{"compound": "orthorhombic Ba1 O6 Sr1 Ti2", "space_group": "No. 38", "system": "neutral oxygen self-interstitial, 30-site supercell, all Δμ = 0 relative to the elemental phases", "method": "MACE-MPA-0 (machine-learned potential)", "defect formation energy [eV]": 1.64}
{"compound": "monoclinic In6 N1 P5", "space_group": "No. 3", "system": "neutral vacant indium site (next to 1 N), 24-site supercell, all Δμ = 0 relative to the elemental phases", "method": "r2SCAN", "remark": "doubtful: it includes the strain energy of another functional's geometry", "defect formation energy [eV]": 4.57}
{"compound": "tetragonal scheelite BiVO4", "system": "neutral vacant bismuth site, 24-site supercell, all Δμ = 0 relative to the elemental phases", "method": "r2SCAN", "defect formation energy [eV]": 7.72}
{"compound": "monoclinic Cd2 Mg1 O4 Zn1", "space_group": "No. 6", "system": "neutral zinc-on-cadmium antisite defect (site 2 of 2), 32-site supercell, all Δμ = 0 relative to the elemental phases", "method": "PET-OMAD-S (machine-learned potential)", "defect formation energy [eV]": -0.83}
{"compound": "trigonal Mo1 S3 Se1 Ti1", "space_group": "No. 156", "system": "neutral hydrogen at an interstitial site, 24-site supercell, all Δμ = 0 relative to the elemental phases", "method": "PET-MAD-S 1.6 (machine-learned potential)", "remark": "doubtful: it includes the strain energy of another functional's geometry", "defect formation energy [eV]": 0.09}
{"compound": "monoclinic Al1 In4 P3 Sb2", "space_group": "No. 8", "system": "neutral aluminum-on-indium antisite defect (site 2 of 4), 30-site supercell, all Δμ = 0 relative to the elemental phases", "method": "SevenNet-l3i5+D3(BJ) (machine-learned potential)", "defect formation energy [eV]": -0.50}
{"compound": "tetragonal Bi1 Ga2 Se4", "space_group": "No. 126", "system": "neutral gallium self-interstitial, 28-site supercell, all Δμ = 0 relative to the elemental phases", "method": "PET-OMat-S (machine-learned potential)", "defect formation energy [eV]": 0.25}
{"compound": "rhombohedral Co1 Ge4 Ni1", "space_group": "No. 166", "system": "neutral vacant cobalt site, 24-site supercell, all Δμ = 0 relative to the elemental phases", "method": "PBE", "remark": "doubtful: it includes the strain energy of another functional's geometry", "defect formation energy [eV]": 0.90}
{"compound": "orthorhombic Ge1 O8 Si1 Zr2", "space_group": "No. 35", "system": "neutral vacant oxygen site (site 4 of 4), 24-site supercell, all Δμ = 0 relative to the elemental phases", "method": "MACE-MPA-0 (machine-learned potential)", "defect formation energy [eV]": 4.54}
{"compound": "tetragonal Ni1 Ru1 Si2 Zr1", "space_group": "No. 119", "system": "neutral vacant nickel site, 25-site supercell, all Δμ = 0 relative to the elemental phases", "method": "PBE", "defect formation energy [eV]": 2.20}
{"compound": "trigonal Hf1 S1 Se1", "space_group": "No. 156", "system": "neutral vacant hafnium site (site 1 of 4), 36-site supercell, all Δμ = 0 relative to the elemental phases", "method": "PBE+D3(BJ)", "defect formation energy [eV]": 7.31}
{"compound": "ScGe2NbO8", "space_group": "I-4", "system": "neutral Ge vacancy (site 1 of 2), 24-atom cell, from the pure elements", "method": "PBEsol", "defect formation energy [eV]": 10.94}
{"compound": "As4 S3 Se3", "system": "neutral vacant sulfur site (site 2 of 3) in a sheet, 30-site supercell, all Δμ = 0 relative to the elemental phases", "method": "RPBE+D3", "remark": "doubtful: it includes the strain energy of another functional's geometry", "defect formation energy [eV]": 1.06}
{"compound": "P1 Si1", "system": "neutral silicon-on-phosphorus antisite defect (site 1 of 3) in a sheet, 36-atom cell, P-rich growth conditions", "method": "r2SCAN", "defect formation energy [eV]": 2.39}
{"compound": "cubic Li3 Sb1", "space_group": "No. 225", "system": "neutral vacant antimony site, 32-atom cell, Li-rich growth conditions", "method": "LDA", "defect formation energy [eV]": 1.01}
{"compound": "Sc2In2GaN5", "space_group": "R3m", "system": "neutral N vacancy (site 2 of 5), 30-atom cell, from the pure elements", "method": "LDA", "defect formation energy [eV]": 3.30}